compound & case & method & remark & XPS chemical shift of Zr 3d5/2 from the substrate component [eV] \\
\hline
hydroxylated monoclinic ZrO2 (-111) facet with 4.5 μ-OH groups per nm² & surface Zr atom (bonded to 6 O, and to N of the adsorbate; 1.2 Å below the adsorbate-free surface's top heavy atom) beside the adsorbed product of the step O-H* + SiH(NMe2)3 → O-SiH(NMe2)2* + HNMe2, adsorbed at an areal density of 0.75/nm² & HSE06 ΔSCF on r2SCAN+rVV10 geometries & its lab check passed, but had no case like this; the product may have lower forms; less sure for a transition metal in a compound & 0.32 \\